Formula; Case; Method; Remark; Result
Br + Cs system (two neutral atoms in free space); lowest electronic state found, spin-unrestricted; scalar-relativistic r2SCAN; spin-contaminated, so the true ground state's may differ; net unpaired electron count at an internuclear distance of 0.6 Å 4
bare (111)-oriented gold surface; ordered monolayer of the phosphonic acid C8H19O3P (R-PO(OH)2 → RPO3H* + ½ H2, R = octyl), 3.92 molecules per nm², 2 per cell; r2SCAN+rVV10 on rev-vdW-DF2 geometries; "not checked against measurements; without the herringbone reconstruction"; "average reaction energy per adsorbate (uncoated surface and gas as reference, negative = favourable) -1.14 eV; bare-substrate work function 5.30 eV"
a-InGaZnO₄ (low density, 5.24 g/cc); "In atom (with a share of the trapped electrons; neighbours O at 2.06, 2.18 and 2.19 Å; nearest metal Zn at 2.63 Å; 1.86 Å from the defect) at an O vacancy (charge 0; the missing O was bonded to 1 In and 3 Zn; nearest metals Zn at 1.8 Å, In at 1.9 Å, Zn at 2.3 Å and Zn at 2.7 Å)"; HSE06 ΔSCF on r2SCAN geometries; "not checked against measurements; a learned potential made the glass"; In 3d binding energy relative to the average for indium in the defect-free film -0.57 eV
benzene adsorbed on bare α-MoO3(010); coverage 0.77 per nm², intact; r2SCAN+rVV10; -; "distortion energy of the surface on adsorption 0.01 eV; E(adsorbate in adsorbed geometry) − E(relaxed free adsorbate) 0.00 eV; interaction energy of the strained adsorbate and surface in the distortion/interaction analysis -0.32 eV; non-local van der Waals contribution to the adsorption energy -0.23 eV"